Calculated properties

At the DFT (LDA) level, a neutral Al vacancy (site 2 of 4) in GaAl2N2P (P1) (24-atom cell) (remark: doubtful) shows a M$_{tot}$ per cell of 0.202 Bohr magnetons and a maximum site-projected spin moment of 0.070 Bohr magnetons.
At the r2SCAN+rVV10 level, a neutral gallium vacancy defect in tetragonal CoGa$_4$Al (I4/mcm) (24-atom host supercell) shows a density of states within about 0.4 eV of the Fermi energy of 0.363 states/eV per atom.